With ωB97X-D3(BJ), we obtain for the transition state of the gas-phase abstraction Si(CH3)3(N(CH3)2) + H → Si(CH2)(CH3)2(N(CH3)2) + H2 (doublet pathway) an absolute frequency of the imaginary mode of 1439 cm^-1, a Hirshfeld fragment charge (first reactant) of 0.03 e and a total spin population on the atoms of the first reactant of 0.60.

With ωB97X-D3(BJ), we obtain for the transition state of the gas-phase oxygen transfer RuO4 + CO → RuO3 + CO2 (singlet path) (remark: spin-contaminated) an absolute frequency of the imaginary mode of 820 cm^-1, a Hirshfeld fragment charge (first reactant) of -0.09 e and a magnitude of the net spin population on the first reactant's atoms of 0.37.

With ωB97X-D3(BJ), we obtain for the transition state of the gas-phase reaction MoCl5 + cyclo[OSiH2OSiH2OSiH2] → Mo(OSiH2OSiH2OSiH2Cl)Cl4 (doublet path; second reactant: a molecular model of a siloxane ring of three Si; surface modeled: silica) an absolute frequency of the imaginary mode of 159 cm^-1, a Hirshfeld fragment charge (first reactant) of 0.06 e and a total spin population on the atoms of the first reactant of 0.99.

With ωB97X-D3(BJ), we obtain for the TS of the addition reaction MoO2F2(g) + HCHO(g) → Mo(HCOO)(OH)F2(g) (elementary step 1/2, S = 1 spin surface) an absolute frequency of the imaginary mode of 322 cm^-1, a Mo–O bond length (additional bond between the reactants) of 2.17 Å, a Mo-O Mayer bond order (extra bond between the reactants) of 0.38, a Hirshfeld fragment charge (first reactant) of -0.18 e and a total spin population on the atoms of the first reactant of 1.82.

With ωB97X-D3(BJ), we obtain for the gas-phase insertion transition state [GeCl4···SiF2]‡ leading to GeCl3SiClF2 (singlet pathway) an absolute frequency of the imaginary mode of 196 cm^-1 and a Hirshfeld fragment charge (first reactant) of -0.01 e.

With ωB97X-D3(BJ), we obtain for the transition state of the gas-phase abstraction Ru(PhEt)(chd) + H → Ru(cyclo[C(CH2CH2)CHCHCHCHCH])(chd) + H2 (doublet path; PhEt: ethylbenzene, chd: 1,3-cyclohexadiene) an absolute frequency of the imaginary mode of 1343 cm^-1, a Hirshfeld fragment charge (first reactant) of 0.03 e and a total spin population on the atoms of the first reactant of 0.61.

With ωB97X-D3(BJ), we obtain for the transition state of the gas-phase protolysis CrO2Cl2 + HCOOH → CrO2(HCOO)Cl + HCl (singlet path) an absolute frequency of the imaginary mode of 249 cm^-1 and a Hirshfeld fragment charge (first reactant) of 0.01 e.

With ωB97X-D3(BJ), we obtain for the transition state of the gas-phase reaction MoOCl4 + HOSiH2OSiH2OH → MoO(OSiH2OSiH2OH)Cl3 + HCl (singlet path; path: proton relay through the neighboring OH; second reactant: a molecular model of a pair of neighbouring silanols; surface modeled: silica) an absolute frequency of the imaginary mode of 290 cm^-1 and a Hirshfeld fragment charge (first reactant) of -0.15 e.

Calculations on the activated complex through which Ir(CH2CHCH2)(CO)3 and AlH3 exchange ligands in the gas phase to form IrH(CO)3 and AlH2(CH2CHCH2) (singlet pathway) with ωB97X-D3(BJ) yield an absolute frequency of the imaginary mode of 116 cm^-1 and a Hirshfeld fragment charge (first reactant) of 0.25 e.

With ωB97X-D3(BJ), we obtain for the transition state of the gas-phase ligand exchange CuCl + SiH(CH3)3 → CuH + SiCl(CH3)3 (singlet path) an absolute frequency of the imaginary mode of 140 cm^-1, a Cu–Si bond length (additional bond between the reactants) of 2.37 Å, a Cu-Si Mayer bond order (extra bond between the reactants) of 0.49 and a Hirshfeld fragment charge (first reactant) of 0.02 e.

With ωB97X-D3(BJ), we obtain for the transition state of the gas-phase abstraction AlH(CH3)2 + CH3 → AlH(CH2)(CH3) + CH4 (doublet path) an absolute frequency of the imaginary mode of 1658 cm^-1, a Hirshfeld fragment charge (first reactant) of 0.00 e and a total spin population on the atoms of the first reactant of 0.46.

Calculations on the activated complex through which SnCl4 and Si2H6 exchange ligands in the gas phase to form SnHCl3 and SiH3SiH2Cl (singlet pathway) with ωB97X-D3(BJ) yield an absolute frequency of the imaginary mode of 310 cm^-1, a Sn–Si bond length (additional bond between the reactants) of 3.22 Å, a Sn-Si Mayer bond order (extra bond between the reactants) of 0.16 and a Hirshfeld fragment charge (first reactant) of -0.03 e.

With ωB97X-D3(BJ), we obtain for the transition state of the gas-phase reaction Mo(CO)5 + SiH3NHSiH3 → MoH(N(SiH3)2)(CO)5 (singlet path; second reactant: a molecular model of an imide bridge; surface modeled: silicon nitride) an absolute frequency of the imaginary mode of 1028 cm^-1, a C–H bond length (additional bond between the reactants) of 1.71 Å, a C-H Mayer bond order (extra bond between the reactants) of 0.20 and a Hirshfeld fragment charge (first reactant) of 0.31 e.

With ωB97X-D3(BJ), we obtain for the activated complex through which SiCl4 and AlH3 exchange ligands in the gas phase to form SiHCl3 and AlH2Cl (singlet PES, step 1/2) an absolute frequency of the imaginary mode of 209 cm^-1, a Si–Al bond length (additional bond between the reactants) of 3.09 Å, a Si-Al Mayer bond order (extra bond between the reactants) of 0.12 and a Hirshfeld fragment charge (first reactant) of 0.12 e.

With ωB97X-D3(BJ), we obtain for the transition state of the gas-phase reaction SiCl(CH3)3 + Si(CH3)(OSiH3)3 → Si(CH3)4 + SiCl(OSiH3)3 (singlet path, step 1 of 2; second reactant: a molecular model of a methyl; surface modeled: a low-k organosilicate) (remark: another of the model's groups binds in the highest saddle, which may lie too low) an absolute frequency of the imaginary mode of 184 cm^-1, a Si–H bond length (additional bond between the reactants) of 1.88 Å, a Si-H Mayer bond order (extra bond between the reactants) of 0.19, a Cl–H bond length (additional bond between the reactants) of 2.02 Å, a Cl-H Mayer bond order (extra bond between the reactants) of 0.17 and a Hirshfeld fragment charge (first reactant) of -0.01 e.

With ωB97X-D3(BJ), we obtain for the TS of the addition reaction RuOF4(g) + NH3(g) → Ru(NH2)(OH)F4(g) (reaction path with spin multiplicity 3) (remark: spin-contaminated) an absolute frequency of the imaginary mode of 1888 cm^-1, an O–N bond length (additional bond between the reactants) of 2.16 Å, an O-N Mayer bond order (extra bond between the reactants) of 0.15, a Hirshfeld fragment charge (first reactant) of -0.31 e and a total spin population on the atoms of the first reactant of 2.43.

With ωB97X-D3(BJ), we obtain for the activated complex through which MoF6 and AlCl3 exchange ligands in the gas phase to form MoClF5 and AlCl2F (singlet PES, step 2/2) an absolute frequency of the imaginary mode of 82 cm^-1 and a Hirshfeld fragment charge (first reactant) of 0.07 e.

Calculations on the transition state of the gas-phase reaction MoO2Br2 + Si(OH)(NH2)3 → MoO(OSi(NH2)3)(OH)Br2 (singlet path; second reactant: a molecular model of a silanol on nitride; surface modeled: silicon nitride) with ωB97X-D3(BJ) (remark: another of the model's groups binds in the highest saddle, which may lie too low) yield an absolute frequency of the imaginary mode of 1028 cm^-1, a Mo–N bond length (additional bond between the reactants) of 2.20 Å, a Mo-N Mayer bond order (extra bond between the reactants) of 0.62 and a Hirshfeld fragment charge (first reactant) of -0.06 e.

Calculations on the transition state of the gas-phase oxidative addition Ir(MeCp) + CH4 → IrH(MeCp)(CH3) (elementary step 2/2, S = 1 spin surface) with ωB97X-D3(BJ) yield an absolute frequency of the imaginary mode of 774 cm^-1, a Hirshfeld fragment charge (first reactant) of -0.02 e and a total spin population on the atoms of the first reactant of 1.82.

With ωB97X-D3(BJ), we obtain for the transition state of the gas-phase ligand exchange MoO2F2 + SiH3N(CH3)2 → MoO2(N(CH3)2)F + SiH3F (singlet pathway) an absolute frequency of the imaginary mode of 157 cm^-1 and a Hirshfeld fragment charge (first reactant) of -0.10 e.

With ωB97X-D3(BJ), we obtain for the activated complex through which Al(CH3)3 and Si2H6 exchange ligands in the gas phase to form AlH(CH3)2 and CH3SiH2SiH3 (singlet pathway) an absolute frequency of the imaginary mode of 337 cm^-1, an Al–Si bond length (additional bond between the reactants) of 2.61 Å, an Al-Si Mayer bond order (extra bond between the reactants) of 0.28 and a Hirshfeld fragment charge (first reactant) of 0.06 e.

With ωB97X-D3(BJ), we obtain for the SiCl(CH3)3 + Si(OSiH3)3 → Si(CH3)3 + SiCl(OSiH3)3 transition state (gas phase) (doublet path; second reactant: a molecular model of an E′ centre, which is a threefold Si with an unpaired electron; surface modeled: silica) an absolute frequency of the imaginary mode of 103 cm^-1, a Si–Si distance (additional bond between the reactants) of 2.56 Å, a silicon–silicon Mayer bond order for the additional bond joining the two reactants of 0.53, a Hirshfeld fragment charge (first reactant) of 0.09 e and a total spin population on the atoms of the first reactant of 0.64.

With ωB97X-D3(BJ), we obtain for the first-order saddle point along the gas-phase abstraction path from Al(CH3)2Cl + OH to Al(CH2)(CH3)Cl + H2O (doublet pathway) an absolute frequency of the imaginary mode of 1271 cm^-1, an Al–O bond length (additional bond between the reactants) of 1.86 Å, an Al-O Mayer bond order (extra bond between the reactants) of 0.71, a Hirshfeld fragment charge (first reactant) of 0.09 e and a total spin population on the atoms of the first reactant of 0.94.

With ωB97X-D3(BJ), we obtain for the transition state of the gas-phase ligand exchange B(CH3)3 + SiH2Cl2 → BCl(CH3)2 + SiH2ClCH3 (singlet path) an absolute frequency of the imaginary mode of 125 cm^-1, a B–Si bond length (additional bond between the reactants) of 2.32 Å, a B-Si Mayer bond order (extra bond between the reactants) of 0.23 and a Hirshfeld fragment charge (first reactant) of 0.00 e.